- Ru2TaTi in P4/mmm, uniaxially strained by +0.5% along [001]: GGA-PBE cell volume per atom 15.3 A^3/atom
- GeHf in F-43m, fixed PbGe cell: HSE06 hybrid DFT computed lowest direct band-gap energy E_dir 0.993 eV